DFT results

According to PBEsol on HSE06 geometries, Y on La's site in hexagonal La2O3 (space group P-3m1) (charge +1, spin 1/2, about C1 symmetry, nucleus: La with 7 O at 2.30 to 2.85 Å, 2.85 Å from the atom with the most spin) has a spin density integrated over the atom's Voronoi cell of 0.001 electrons.
According to PBEsol on HSE06 geometries, a zirconium–zirconium defect pair (Zr$_{Si}$–Zr$_{Si}$) in quartz (silica) (space group P3$_{2}$21) (charge +1, spin 1/2, about C1 symmetry, nucleus: Si with 4 O at 1.60 to 1.62 Å, 3.26 Å from the atom with the most spin) has a spin density integrated over the atom's Voronoi cell of 0.000 electrons.